DFT results

Compound & Symmetry & System & Theory & Remark & Result & observed \\
\hline
NiAs-type ZrTe & P63/mmc & (11-20) surface, 5.5 Å film & DFT (PBEsol) & - & density of states within about 0.4 eV of the Fermi level 0.709 states/eV per atom & - \\
In$_2$Sb$_6$Se$_6$Te$_5$S & - & 2D form & LAK & - & ionization energy 5.34 eV & - \\
MoPt2 & Immm & (001) surface, 16.5 Å film & DFT (PBE) & - & density of states within about 0.2 eV of the Fermi level 0.767 states/eV per atom & - \\
Ti$_2$LaKO$_6$ & #121 & - & DFT (PBE) & doubtful & electron effective mass 1.08 electron masses & - \\
H$_2$FeO$_2$ & - & manganese-for-iron substitution in a sheet, 1 in 7 & DFT (PBEsol) & - & net spin moment of the cell 29 μB; largest spin moment on one atom 4.453 μB & - \\
hcp copper & #194 & (0001) face, 4.1 Å film & DFT (PBEsol) & - & surface energy 1.57 J/m² & Cu (Fm-3m): mean surface energy 1.65 J/m² \\
α-quartz SiO2 & P3221 & (0001) surface, 5.4 Å film & HSE06@PBE & - & ionization energy 9.61 eV & SiO2 (amorphous): ionisation energy 9.4 eV \\
marcasite-type ruthenium diphosphide & - & (1 0 0) face, 5.1 Å film & CHGNet 0.3.0 (machine-learned potential) & - & surface energy 1.20 J/m² & - \\
ZnCdMgO$_3$ & #8 & (0 1 0) face, 5.0 Å film & DFT (PBEsol) & - & mean distance to the nearest neighbour 1.926 Å; distance between the film's outermost nuclei 3.434 Å; shortest distance between two atoms 1.836 Å & - \\
BaAl4 & I4/mmm & Si substituting for Al (5-fold site), 1 in 20 & r2SCAN meta-GGA & - & substitution energy 0.01 eV & - \\
AlGe$_{10}$Si & #1 & middle pair & DFT (PBEsol) & doubtful & interaction energy of the pair (negative for attraction) 0.074 eV & - \\
cubic titanium(IV) pyrophosphate & #205 & silicon-for-phosphorus substitution, 1 in 8 & MACE-MPA-0 (machine-learned potential) & - & substitution energy -0.63 eV & - \\